Relaxed structures from a DFT study of Bi on Nb's site at the 1/2⟨111⟩ edge dislocation in Nb (Im-3m)

They can include metastable forms and reference structures, such as a clean host or a free molecule. Learned potentials proposed many of the starting structures, and made any amorphous part.

The defect in the dipole's cell (BiNb413), relaxed in PBEsol with the first 230 atoms held:
414
Lattice="32.6508 0 0 0.5205 27.8185 -2.6723 0 0 8.0168" pbc="T T T"
Nb 25.284 17.039 -1.354
Nb 22.582 17.095 -1.353
Nb 23.793 21.912 -1.389
Nb 20.648 22.086 -1.402
Nb 17.668 22.239 -1.383
Nb 23.89 26.363 -1.35
Nb 20.927 26.477 -1.362
Nb 17.927 26.644 -1.361
Nb 14.924 26.809 -1.356
Nb 19.906 17.304 -1.349
Nb 17.246 17.505 -1.334
Nb 26.84 26.405 -1.327
Nb 3.302 5.685 -0.053
Nb 6.39 5.885 -0.086
Nb 21.847 19.557 -0.133
Nb 19.237 19.814 -0.052
Nb 19.835 24.319 -0.05
Nb 24.354 0.816 -0.009
Nb 21.44 0.858 -0.006
Nb 27.271 0.87 -0.011
Nb 18.482 0.978 -0.004
Nb 15.481 1.141 0.003
Nb 12.477 1.31 0.004
Nb 21.5 5.403 -0.008
Nb 24.36 5.384 -0.013
Nb 27.224 5.407 -0.016
Nb 18.624 5.462 0.002
Nb 30.104 5.469 -0.021
Nb 0.351 5.561 -0.037
Nb 15.724 5.557 0.021
Nb 12.765 5.692 0.037
Nb 21.573 10.046 -0.038
Nb 24.371 10.016 -0.019
Nb 27.172 10.042 0.006
Nb 18.805 10.137 -0.041
Nb 29.946 10.129 0.016
Nb 16.091 10.279 -0.03
Nb 13.425 10.468 -0.014
Nb 24.377 14.71 -0.019
Nb 21.621 14.776 -0.034
Nb 27.14 14.761 -0.001
Nb 18.927 14.946 -0.017
Nb 16.256 15.135 0.001
Nb 24.396 19.438 -0.031
Nb 25.882 24.14 0.009
Nb 22.866 24.154 -0.032
Nb 16.822 24.494 -0.044
Nb 9.659 5.895 0.06
Nb 4.67 8.166 1.25
Nb 7.227 8.385 1.241
Nb 20.5 3.145 1.339
Nb 23.394 3.094 1.328
Nb 26.281 3.11 1.319
Nb 17.57 3.249 1.349
Nb 29.187 3.184 1.31
Nb 32.135 3.3 1.299
Nb 2.482 3.455 1.286
Nb 5.515 3.633 1.29
Nb 8.533 3.694 1.328
Nb 20.587 7.726 1.312
Nb 23.418 7.691 1.316
Nb 26.255 7.699 1.328
Nb 29.085 7.746 1.334
Nb 17.778 7.8 1.318
Nb 31.895 7.833 1.331
Nb 15.009 7.916 1.344
Nb 2.006 7.959 1.305
Nb 20.691 12.442 1.295
Nb 23.449 12.367 1.309
Nb 26.223 12.377 1.333
Nb 28.975 12.471 1.346
Nb 17.977 12.588 1.302
Nb 15.299 12.77 1.318
Nb 23.482 17.05 1.316
Nb 26.185 17.077 1.317
Nb 20.791 17.225 1.321
Nb 18.135 17.444 1.333
Nb 24.929 21.908 1.348
Nb 21.684 22.006 1.252
Nb 18.651 22.197 1.285
Nb 21.92 26.427 1.311
Nb 24.873 26.358 1.333
Nb 27.831 26.449 1.347
Nb 18.929 26.586 1.311
Nb 15.924 26.755 1.314
Nb 14.587 3.4 1.363
Nb 11.556 3.588 1.361
Nb 12.324 8.103 1.392
Nb 9.76 8.363 1.449
Nb 22.695 19.476 2.53
Nb 31.067 5.497 2.647
Nb 1.327 5.598 2.631
Nb 4.307 5.744 2.611
Nb 7.445 5.911 2.619
Nb 22.504 10.029 2.639
Nb 19.723 10.1 2.63
Nb 16.988 10.227 2.637
Nb 22.532 14.739 2.639
Nb 19.82 14.884 2.649
Nb 20.125 19.745 2.602
Nb 17.428 19.921 2.644
Nb 20.848 24.253 2.623
Nb 17.82 24.44 2.623
Nb 22.415 0.834 2.666
Nb 25.322 0.824 2.663
Nb 19.474 0.93 2.667
Nb 28.252 0.904 2.662
Nb 16.484 1.085 2.673
Nb 13.477 1.254 2.675
Nb 19.585 5.438 2.669
Nb 22.454 5.392 2.662
Nb 25.314 5.388 2.658
Nb 28.182 5.424 2.655
Nb 16.697 5.521 2.687
Nb 13.761 5.641 2.702
Nb 10.708 5.841 2.738
Nb 25.306 10.019 2.662
Nb 28.101 10.064 2.683
Nb 30.86 10.171 2.688
Nb 14.311 10.4 2.653
Nb 11.655 10.622 2.663
Nb 25.303 14.714 2.66
Nb 17.146 15.073 2.667
Nb 25.23 19.433 2.723
Nb 23.873 24.131 2.653
Nb 26.89 24.174 2.693
Nb 5.519 8.267 3.889
Nb 22.733 21.94 3.919
Nb 21.468 3.121 4.008
Nb 24.356 3.092 3.997
Nb 27.246 3.13 3.988
Nb 18.552 3.208 4.018
Nb 30.165 3.218 3.98
Nb 0.478 3.348 3.967
Nb 15.587 3.345 4.031
Nb 12.568 3.525 4.036
Nb 6.523 3.672 3.973
Nb 9.539 3.677 4.014
Nb 21.529 7.71 3.985
Nb 24.364 7.689 3.992
Nb 27.2 7.711 4.003
Nb 18.711 7.77 3.987
Nb 30.025 7.771 4.008
Nb 0.172 7.871 3.996
Nb 15.926 7.873 4.006
Nb 2.905 8.016 3.965
Nb 13.208 8.029 4.043
Nb 8.07 8.384 3.988
Nb 21.606 12.408 3.969
Nb 24.373 12.36 3.989
Nb 27.144 12.4 4.012
Nb 18.876 12.534 3.97
Nb 16.19 12.708 3.986
Nb 24.383 17.029 3.989
Nb 21.682 17.154 3.994
Nb 19.022 17.378 4
Nb 16.354 17.561 4.016
Nb 19.643 22.148 3.95
Nb 16.693 22.278 3.967
Nb 22.907 26.388 3.986
Nb 25.856 26.374 4.014
Nb 19.931 26.53 3.982
Nb 16.925 26.699 3.984
Nb 10.613 8.295 4.126
Nb 26.003 21.923 4.066
Nb 23.555 19.439 5.239
Nb 20.999 19.66 5.246
Nb 23.385 0.819 5.338
Nb 26.294 0.843 5.334
Nb 20.46 0.89 5.339
Nb 29.24 0.946 5.333
Nb 17.484 1.03 5.343
Nb 14.479 1.197 5.348
Nb 20.543 5.418 5.339
Nb 23.407 5.386 5.333
Nb 26.268 5.395 5.329
Nb 29.142 5.445 5.326
Nb 32.032 5.528 5.313
Nb 2.31 5.639 5.299
Nb 5.342 5.82 5.266
Nb 23.437 10.02 5.318
Nb 26.24 10.027 5.343
Nb 20.645 10.069 5.304
Nb 17.893 10.18 5.306
Nb 15.199 10.337 5.321
Nb 12.541 10.544 5.335
Nb 23.452 14.719 5.317
Nb 26.226 14.729 5.34
Nb 20.717 14.826 5.315
Nb 18.036 15.011 5.334
Nb 18.34 19.873 5.304
Nb 24.876 24.126 5.34
Nb 21.859 24.197 5.301
Nb 18.825 24.383 5.294
Nb 15.83 24.543 5.306
Nb 17.661 5.49 5.352
Nb 14.746 5.596 5.37
Nb 11.752 5.76 5.393
Nb 8.58 5.912 5.356
Nb 29.026 10.093 5.359
Nb 31.768 10.217 5.36
Nb 26.088 19.455 5.444
Nb 31.147 3.257 6.648
Nb 1.477 3.4 6.634
Nb 3.794 8.084 6.621
Nb 6.368 8.347 6.551
Nb 22.526 12.383 6.646
Nb 19.78 12.485 6.64
Nb 22.432 3.104 6.676
Nb 25.318 3.097 6.667
Nb 19.529 3.174 6.687
Nb 28.215 3.155 6.657
Nb 16.581 3.294 6.699
Nb 13.58 3.459 6.709
Nb 10.547 3.64 6.699
Nb 7.53 3.692 6.659
Nb 19.647 7.746 6.658
Nb 22.473 7.699 6.658
Nb 25.31 7.691 6.669
Nb 28.143 7.726 6.677
Nb 16.848 7.834 6.669
Nb 30.961 7.8 6.679
Nb 1.093 7.912 6.66
Nb 14.101 7.968 6.701
Nb 8.903 8.386 6.742
Nb 25.299 12.364 6.67
Nb 28.062 12.431 6.688
Nb 17.082 12.647 6.652
Nb 14.409 12.833 6.669
Nb 11.458 8.194 6.768
Nb 27.976 17.199 -1.354
Nb 30.632 17.41 -1.363
Nb 0.671 17.58 -1.377
Nb 3.398 17.705 -1.374
Nb 6.23 17.699 -1.406
Nb 14.759 22.344 -1.366
Nb 9.031 22.445 -1.355
Nb 11.886 22.416 -1.359
Nb 6.184 22.516 -1.393
Nb 11.958 26.948 -1.354
Nb 14.55 17.657 -1.323
Nb 9.015 17.783 -1.347
Nb 11.801 17.751 -1.326
Nb 27.05 21.978 -1.276
Nb 30.102 22.171 -1.313
Nb 33.046 22.275 -1.325
Nb 3.282 22.37 -1.342
Nb 29.822 26.55 -1.327
Nb 32.825 26.712 -1.336
Nb 3.166 26.87 -1.347
Nb 6.12 26.984 -1.346
Nb 9.039 27.011 -1.346
Nb 30.23 0.995 -0.015
Nb 0.576 1.152 -0.024
Nb 3.582 1.313 -0.031
Nb 6.559 1.441 -0.029
Nb 9.507 1.446 -0.003
Nb 32.669 10.267 0.011
Nb 2.692 10.445 0
Nb 5.355 10.666 -0.002
Nb 10.761 10.688 -0.008
Nb 8.059 10.788 -0.004
Nb 29.838 14.922 -0.012
Nb 32.509 15.105 -0.025
Nb 2.554 15.283 -0.031
Nb 13.57 15.302 0.013
Nb 5.291 15.398 -0.029
Nb 10.84 15.415 0.012
Nb 8.065 15.456 -0.009
Nb 29.536 19.784 0.026
Nb 32.217 19.927 -0.007
Nb 2.302 20.035 -0.025
Nb 16.513 19.963 -0.017
Bi 5.237 20.1 -0.02
Nb 8.176 20.13 -0.016
Nb 10.951 20.111 -0.006
Nb 13.719 20.062 -0.005
Nb 28.911 24.285 0.028
Nb 31.929 24.458 0.018
Nb 2.249 24.591 -0.001
Nb 13.865 24.629 -0.032
Nb 5.173 24.702 -0.004
Nb 8.067 24.731 -0.01
Nb 10.955 24.713 -0.022
Nb 26.934 19.527 0.104
Nb 31.679 12.624 1.341
Nb 1.706 12.808 1.329
Nb 4.394 12.988 1.314
Nb 12.627 12.955 1.338
Nb 7.133 13.097 1.321
Nb 9.907 13.086 1.343
Nb 28.861 17.275 1.319
Nb 31.519 17.47 1.309
Nb 1.565 17.616 1.301
Nb 15.458 17.612 1.346
Nb 4.304 17.662 1.336
Nb 7.139 17.79 1.311
Nb 9.932 17.788 1.34
Nb 1.346 22.317 1.341
Nb 15.725 22.313 1.3
Nb 7.115 22.439 1.324
Nb 9.964 22.432 1.321
Nb 12.838 22.4 1.318
Nb 30.822 26.606 1.343
Nb 1.172 26.77 1.327
Nb 4.159 26.921 1.319
Nb 12.939 26.908 1.319
Nb 7.097 27.002 1.322
Nb 10.005 26.998 1.321
Nb 12.72 17.725 1.353
Nb 28.095 22.056 1.379
Nb 31.085 22.213 1.36
Nb 4.217 22.485 1.373
Nb 1.579 1.204 2.643
Nb 4.579 1.363 2.639
Nb 0.747 15.166 2.645
Nb 6.213 15.437 2.639
Nb 3.336 20.055 2.612
Nb 14.842 24.588 2.637
Nb 11.92 24.688 2.646
Nb 31.228 1.042 2.652
Nb 10.491 1.409 2.676
Nb 7.543 1.465 2.651
Nb 0.912 10.319 2.68
Nb 3.577 10.52 2.669
Nb 6.257 10.723 2.669
Nb 8.961 10.778 2.669
Nb 28.043 14.808 2.669
Nb 30.727 14.983 2.654
Nb 3.447 15.295 2.657
Nb 14.469 15.252 2.683
Nb 11.755 15.388 2.686
Nb 8.999 15.451 2.667
Nb 27.783 19.626 2.746
Nb 30.43 19.844 2.692
Nb 0.539 19.969 2.659
Nb 14.656 20.034 2.666
Nb 9.026 20.126 2.666
Nb 11.848 20.1 2.673
Nb 29.924 24.348 2.701
Nb 32.922 24.507 2.687
Nb 3.208 24.669 2.692
Nb 6.143 24.71 2.658
Nb 9.035 24.736 2.656
Nb 6.215 20.115 2.753
Nb 3.491 3.52 3.958
Nb 29.881 12.517 4.018
Nb 32.575 12.687 4.01
Nb 2.599 12.875 3.999
Nb 13.521 12.895 4.003
Nb 5.298 13.04 3.988
Nb 8.057 13.11 4.002
Nb 10.822 13.056 4.018
Nb 27.084 17.131 3.988
Nb 29.746 17.349 3.988
Nb 32.412 17.529 3.976
Nb 2.49 17.676 3.974
Nb 13.64 17.696 4.023
Nb 5.263 17.755 3.976
Nb 8.065 17.8 3.989
Nb 10.874 17.774 4.015
Nb 29.105 22.119 4.041
Nb 32.064 22.247 4.028
Nb 2.324 22.339 4.008
Nb 5.201 22.418 3.997
Nb 8.061 22.434 3.993
Nb 10.93 22.426 3.988
Nb 13.802 22.371 3.983
Nb 28.822 26.499 4.019
Nb 31.823 26.661 4.013
Nb 2.176 26.817 3.999
Nb 13.93 26.863 3.99
Nb 5.141 26.953 3.994
Nb 8.064 27.006 3.995
Nb 10.979 26.976 3.991
Nb 4.251 20.081 5.224
Nb 32.228 1.096 5.322
Nb 2.582 1.26 5.315
Nb 5.571 1.409 5.312
Nb 11.484 1.364 5.349
Nb 8.525 1.467 5.334
Nb 1.804 10.381 5.348
Nb 4.463 10.595 5.34
Nb 9.86 10.739 5.339
Nb 7.157 10.771 5.338
Nb 28.945 14.862 5.337
Nb 31.619 15.046 5.323
Nb 1.646 15.226 5.316
Nb 4.374 15.378 5.32
Nb 7.153 15.41 5.307
Nb 9.923 15.438 5.349
Nb 31.336 19.891 5.343
Nb 1.458 20.001 5.32
Nb 15.588 20.002 5.334
Nb 9.957 20.121 5.334
Nb 12.788 20.083 5.333
Nb 9.996 24.724 5.325
Nb 12.89 24.661 5.315
Nb 7.122 24.765 5.315
Nb 15.366 15.195 5.351
Nb 12.667 15.348 5.36
Nb 28.65 19.712 5.389
Nb 7.131 20.117 5.364
Nb 27.901 24.224 5.371
Nb 30.929 24.405 5.369
Nb 1.257 24.554 5.354
Nb 4.196 24.659 5.352
Nb 4.505 3.582 6.631
Nb 30.783 12.569 6.689
Nb 0.815 12.746 6.68
Nb 3.491 12.934 6.667
Nb 11.729 13.007 6.688
Nb 6.21 13.074 6.663
Nb 8.988 13.1 6.685

The defect in the perfect supercell (BiNb215), relaxed in PBEsol with the first 40 atoms held:
216
Lattice="22.6749 0 0 11.3375 20.8283 4.0084 0 0 8.0168" pbc="T T T"
Nb 14.172 0 0
Nb 15.117 0 2.672
Nb 15.117 9.257 2.672
Nb 9.448 13.886 2.672
Nb 12.282 13.886 2.672
Nb 15.117 13.886 2.672
Nb 17.951 13.886 2.672
Nb 14.172 2.314 4.008
Nb 14.172 6.943 4.008
Nb 14.172 11.571 4.008
Nb 22.675 16.2 4.008
Nb 25.509 16.2 4.008
Nb 28.344 16.2 4.008
Nb 13.227 0 5.345
Nb 13.227 9.257 5.345
Nb 10.393 13.886 5.345
Nb 13.227 13.886 5.345
Nb 16.061 13.886 5.345
Nb 18.896 13.886 5.345
Nb 24.565 18.514 5.345
Nb 27.399 18.514 5.345
Nb 12.282 11.571 6.681
Nb 15.117 11.571 6.681
Nb 20.785 16.2 6.681
Nb 23.62 16.2 6.681
Nb 26.454 16.2 6.681
Nb 29.288 16.2 6.681
Nb 14.172 9.257 8.017
Nb 11.338 13.886 8.017
Nb 14.172 13.886 8.017
Nb 17.006 13.886 8.017
Nb 25.509 18.514 8.017
Nb 13.227 11.571 9.353
Nb 16.061 11.571 9.353
Nb 21.73 16.2 9.353
Nb 24.565 16.2 9.353
Nb 27.399 16.2 9.353
Nb 30.233 16.2 9.353
Nb 23.62 18.514 10.689
Nb 26.454 18.514 10.689
Nb 5.672 -0.002 0.007
Nb 17.004 -0.002 0
Nb 22.669 -0.001 0.002
Nb 4.732 2.305 1.335
Nb 7.558 2.309 1.338
Nb 10.397 2.306 1.339
Nb 13.23 2.315 1.336
Nb 16.06 2.315 1.335
Nb 18.886 2.311 1.342
Nb 21.714 2.304 1.346
Nb 13.228 6.942 1.336
Nb 16.059 6.944 1.336
Nb 10.395 6.95 1.34
Nb 18.887 6.951 1.341
Nb 21.715 6.958 1.345
Nb 1.859 2.221 1.385
Nb 24.53 7.037 1.38
Nb 23.611 4.631 2.638
Nb 3.785 -0.002 2.665
Nb 12.283 -0.001 2.673
Nb 17.948 -0.001 2.672
Nb 6.63 4.627 2.674
Nb 9.456 4.627 2.676
Nb 12.286 4.628 2.672
Nb 15.117 4.628 2.672
Nb 17.948 4.631 2.684
Nb 20.788 4.63 2.68
Nb 6.629 9.262 2.669
Nb 9.454 9.26 2.674
Nb 12.282 9.257 2.672
Nb 17.947 9.261 2.672
Nb 20.774 9.263 2.673
Nb 23.601 9.305 2.692
Nb 26.461 9.26 2.664
Nb 29.291 13.888 2.674
Nb 3.819 4.625 2.776
Nb 2.836 2.297 4.015
Nb 5.669 2.309 4.003
Nb 8.513 2.31 4.006
Nb 11.346 2.313 4.007
Nb 17 2.314 4.01
Nb 19.833 2.315 4.013
Nb 22.677 2.312 4.018
Nb 5.668 6.946 4.002
Nb 8.511 6.944 4.005
Nb 11.344 6.944 4.008
Nb 16.999 6.945 4.01
Nb 19.833 6.947 4.012
Nb 22.676 6.948 4.017
Nb 25.51 6.96 4.006
Nb 8.508 11.575 4.009
Nb 11.342 11.572 4.01
Nb 17.002 11.575 4.007
Nb 19.837 11.577 4.006
Nb 22.673 11.575 4.003
Nb 25.509 11.579 4.007
Nb 28.344 11.572 4.01
Nb 11.335 16.195 4.009
Nb 14.17 16.194 4.01
Nb 17.007 16.196 4.012
Nb 19.84 16.201 4.011
Nb 31.178 16.2 4.007
Nb 14.171 20.811 4.009
Nb 19.85 20.822 4.009
Nb 22.68 20.825 4.009
Nb 31.171 20.826 4.011
Nb 24.527 4.632 5.246
Nb 16.062 0.001 5.346
Nb 18.89 -0.002 5.344
Nb 7.558 4.628 5.34
Nb 10.397 4.626 5.333
Nb 13.228 4.629 5.344
Nb 16.058 4.629 5.345
Nb 18.89 4.631 5.342
Nb 21.716 4.631 5.346
Nb 7.571 9.261 5.344
Nb 10.396 9.258 5.346
Nb 16.061 9.258 5.344
Nb 18.89 9.262 5.345
Nb 21.716 9.266 5.344
Nb 27.419 9.305 5.324
Nb 7.559 13.888 5.346
Nb 21.727 13.89 5.343
Nb 24.563 13.892 5.342
Nb 27.399 13.887 5.343
Nb 10.384 18.508 5.34
Nb 13.226 18.503 5.343
Nb 16.064 18.505 5.349
Nb 18.898 18.511 5.348
Nb 21.733 18.512 5.346
Nb 30.227 18.51 5.345
Nb 4.735 4.627 5.384
Nb 24.56 9.259 5.354
Nb 3.815 2.221 6.641
Nb 26.487 7.037 6.637
Nb 6.63 2.299 6.674
Nb 9.458 2.307 6.677
Nb 12.286 2.313 6.681
Nb 15.116 2.315 6.68
Nb 17.949 2.308 6.678
Nb 20.788 2.317 6.686
Nb 23.613 2.309 6.687
Nb 9.459 6.947 6.676
Nb 12.285 6.942 6.682
Nb 15.114 6.942 6.681
Nb 20.788 6.948 6.681
Nb 6.631 6.954 6.675
Nb 17.948 6.952 6.679
Nb 23.613 6.953 6.686
Nb 6.623 11.579 6.687
Nb 9.455 11.576 6.681
Nb 17.949 11.573 6.68
Nb 20.784 11.574 6.678
Nb 23.618 11.58 6.677
Nb 26.456 11.583 6.684
Nb 9.448 16.199 6.68
Nb 12.282 16.199 6.683
Nb 15.118 16.195 6.683
Nb 17.954 16.195 6.682
Nb 12.263 20.781 6.704
Nb 17.966 20.819 6.683
Nb 20.791 20.824 6.681
Nb 32.111 20.825 6.683
Bi 2.836 4.629 8.019
Nb 5.778 4.623 8.015
Nb 8.557 4.628 8.016
Nb 11.336 4.628 8.014
Nb 14.172 4.628 8.017
Nb 17.009 4.63 8.019
Nb 19.789 4.63 8.02
Nb 22.568 4.635 8.023
Nb 5.676 9.259 8.017
Nb 8.511 9.261 8.016
Nb 11.34 9.259 8.017
Nb 17.001 9.26 8.017
Nb 19.832 9.263 8.017
Nb 22.672 9.259 8.012
Nb 25.511 9.275 8.019
Nb 8.504 13.887 8.019
Nb 19.841 13.884 8.015
Nb 22.674 13.89 8.014
Nb 25.511 13.892 8.016
Nb 28.346 13.89 8.017
Nb 11.338 18.515 8.016
Nb 14.173 18.507 8.02
Nb 17.008 18.511 8.023
Nb 19.844 18.509 8.021
Nb 22.679 18.511 8.018
Nb 28.339 18.514 8.016
Nb 31.174 18.511 8.017
Nb 21.723 11.577 9.342
Nb 24.566 11.584 9.346
Nb 16.081 20.782 9.336
Nb 4.732 6.948 9.35
Nb 7.557 6.942 9.35
Nb 7.563 11.575 9.355
Nb 10.396 11.573 9.354
Nb 18.89 11.576 9.351
Nb 27.404 11.579 9.353
Nb 10.391 16.198 9.352
Nb 13.226 16.194 9.354
Nb 16.062 16.199 9.356
Nb 18.895 16.198 9.356
Nb 13.221 20.826 9.364
Nb 18.909 20.822 9.353
Nb 21.735 20.825 9.354
Nb 33.053 20.825 9.358
Nb 20.786 13.888 10.687
Nb 23.619 13.887 10.687
Nb 26.456 13.892 10.688
Nb 12.278 18.507 10.69
Nb 15.116 18.502 10.697
Nb 17.958 18.509 10.701
Nb 20.791 18.509 10.692
Nb 29.286 18.513 10.688
Nb 32.119 18.512 10.688
